Calculated properties

Compound & Space group & Case & Method & DOS near E$_F$ (about ±0.2 eV) [states/eV per atom] & Average electron speed at the Fermi level [10⁵ m/s] & Voigt–Reuss–Hill shear modulus [GPa] & Hill-averaged Young's modulus [GPa] & Elastic constant C$_{11}$ [GPa] & Elastic constant C$_{12}$ [GPa] \\
\hline
ZrSi (zirconium silicide) & Fm-3m & on the lattice of ZrAs & DFT-PBEsol & 0.254 & 4.345 & 45.28 & 118.6 & 250.1 & 31.13 \\